{"compound": "Re2As3P5", "space_group": "P1", "method": "PET-OMat-S (machine-learned potential)", "lowest optical-branch frequency at the BZ center (negative for an imaginary mode) [cm⁻¹]": 94.30}
{"compound": "Ti2NbAl5", "space_group": "Pmm2", "method": "DFT-PBEsol", "lowest optical-branch frequency at the BZ center (negative for an imaginary mode) [cm⁻¹]": 166.1, "electron-phonon interaction constant lambda": 0.284, "conduction-electron mean free path at 300 K [nm]": 8.118}